Simulation summary

TaW₂Mo₂N₅ (space group P3m1) / DFT-PBE / a-axis lattice constant 2.893 Å / c 14.36 Å